Computed values

ordered Ga₀.₁₂₅Al₀.₈₇₅N in Cm, Ir_Al, atomically ordered alloy, substitution at the 4b Wyckoff site, 4 neighbouring N atoms, average site–N distance 1.89 Å | r2SCAN (remark: the spin is unsure) | local moment on the Ir atom (charge 0, in its PAW sphere): 1.16 μB | local moment on the Ir atom (charge -1, in its PAW sphere): 1.80 μB | local moment on the Ir atom (charge -3, in its PAW sphere): 0.58 μB